HSE06@PBE predicts that PbSrHf2O6 (space group Amm2) (on the lattice of BaSrHf2O6) has a theoretical bandgap energy of 4.89 eV.
vdW-DF-cx predicts that Ca2PH (space group P3m1) (on the lattice of Sr2PH) has a theoretical bandgap energy of 2.04 eV.
DFT (PBE) predicts that barium strontium titanium oxide (BaSrTi$_{2}$O$_{6}$) (space group P4/mmm, No. 123) (+1% strain along [001], no Poisson relaxation) has a theoretical bandgap energy of 1.77 eV. As measured, Ba0.5Sr0.5TiO3 (alloy, Pm-3m) has an optical gap of 3.96 eV (film).
PBE0 gives yttrium scandium gallium oxide (Y$_{2}$ScGaO$_{6}$) (space group R3, No. 146) a theoretical bandgap energy of 6.63 eV.
DFT (PBE) predicts that a two-dimensional (2D) nanosheet of titanium sulfide (TiS$_{2}$) (remark: doubtful: the gap is so narrow that the bands may be crossed or inverted) has a theoretical bandgap energy of 0.06 eV.
HSE06@PBE predicts that Pb2ZnI6 (space group P3m1) has a theoretical bandgap energy of 2.02 eV.
DFT (PBE) predicts that ruthenium cobalt nickel silicide (RuCoNiSi$_{6}$) (space group P3m1, No. 156) ((0001) plane strained biaxially by -1.5%) has a theoretical bandgap energy of 0.00 eV.
DFT (PBE) gives samarium gold silicide (SmAuSi) (space group P4/nmm, No. 129) (fixed SmRuSi cell) a theoretical bandgap energy of 0.00 eV.
HSE06@PBE gives beta-quartz SiO$_{2}$ (sheared by +2.4% between the [0001] and [11-20] axes) a theoretical bandgap energy of 7.43 eV. When unstrained SiO2 (phase not stated) is measured, the band gap is 9.0 eV (indirect).
PW91 gives yttrium copper titanium oxide (YCuTi$_{2}$O$_{6}$) (space group Pmn2$_{1}$, No. 31) a theoretical bandgap energy of 0.91 eV.
PBE0 gives In5ScN6 (space group P31m) a theoretical bandgap energy of 2.31 eV.
LAK predicts that titanium tungsten oxide (TiWO$_{5}$) (space group Amm2, No. 38) ((100) plane strained biaxially by +1.5%) (remark: doubtful: so small a gap may close between the k-points) has a theoretical bandgap energy of 0.06 eV.
DFT (r2SCAN) gives scandium indium nitride (Sc$_{3}$InN$_{4}$) (space group C2/m, No. 12) ((001) plane strained biaxially by +2.25%) a theoretical bandgap energy of 1.33 eV.
SCAN gives rhombohedral KNbO$_{3}$ ((0001) plane strained biaxially by -1%) a theoretical bandgap energy of 2.71 eV.
DFT (PBEsol) predicts that Ti$_{3}$N$_{2}$O$_{3}$ (space group Cmc2$_{1}$, No. 36) ((001) plane strained biaxially by +0.8%) has a theoretical bandgap energy of 1.68 eV.
DFT (PBE) predicts that TiCSi2O8 (space group P3) has a theoretical bandgap energy of 3.69 eV.